Calculated properties

compound  symmetry  method  net magnetic moment [μB/atom]
Ta2Ru  I4/mmm  r2SCAN meta-GGA  0.07